Task: estimate the r²SCAN result for ordered Mg0.125Hg0.625Zn0.25 (space group Amm2).
Answer: mean atomic volume 21.8 Å³/atom

Q: What does GGA-PBEsol give for BiHgNi3S2 (space group R-3m)?
A: The phonon-limited electrical resistivity at room temperature in the lowest-resistivity direction is 27.39 μΩ·cm, the resistivity anisotropy ρ_max/ρ_min is 4.48, the ρ_ph(77 K) from Ziman's resistivity formula is 6.64 μΩ·cm, the relative temperature coefficient of the electron-phonon resistivity, d(ln ρ)/dT, at room temperature is 0.36 % per K, the Drude relaxation time at room temperature is 12.9 fs and the DFT-PBEsol intraband plasma frequency is 3.20 eV.

Q: What does HSE06, of the electrons alone, at long wavelengths give for NaBeP (space group C2/m)?
A: The double refraction is 0.554 and the optical refractive index is 2.423.

Task: estimate the Boltzmann equation in PET-MAD, on a structure that the potential relaxed and DFT didn't result for Na3AlP2 (space group Ibam) (temperature: 300).
Answer: off-diagonal share of the lattice thermal conductivity at room temperature in an MLIP-based BTE calculation 22 %, four-phonon scattering rate normalized to the total rate for heat-carrying phonons at room temperature (BTE with MLP force constants) 16 % and mean free path above which phonons carry half of the heat at room temperature (Boltzmann transport, machine-learned potential) 3.5 nm

Task: estimate the r2SCAN+rVV10 result for Zr2BSb (space group P6_3/mmc).
Answer: mean atomic volume 19.1 Å³/atom

Task: estimate the r2SCAN+rVV10 result for Au3CsTe2 (space group P-3m1).
Answer: formation energy per atom -0.38 eV/atom

Task: estimate the r²SCAN result for Pb(SCN)2 (lead sulfocyanate) (space group C2/c).
Answer: ε_∞ 4.97, lowest optical phonon frequency at Γ 31 cm-1 and max. Gamma-point phonon frequency (incl. LO/TO splitting) 2107 cm-1

Task: estimate the r²SCAN result for PtK3H6 (space group P-3m1).
Answer: ρ 2.52 g/cm^3 and cohesive energy per atom 2.61 eV/atom

Q: What does r2SCAN+rVV10 give for Cd3MnBa2Sb4 (space group P3m1) (remark: or more)?
A: The maximum directional electron effective mass is 50 m0.

Task: estimate the rev-vdW-DF2 result for Lu2NBr2 (space group P-3m1).
Answer: formation energy per atom -1.77 eV/atom

Q: What does HSE give for PtSrS (space group Cmc2_1)?
A: The calculated smallest direct gap is 1.79 eV.

Q: What does r2SCAN+rVV10 give for fluorite-type strontium dichloride (space group Fm-3m)?
A: The ρ is 3.14 g/cm^3, the formation energy with respect to competing phases is 9 meV atom⁻¹ and the cohesive energy per atom is 4.45 eV/atom.
Experimentally, it has a density of 3.05 g/cm³ (288 to 298 K) and a cohesive energy of 295.2 kcal/mol.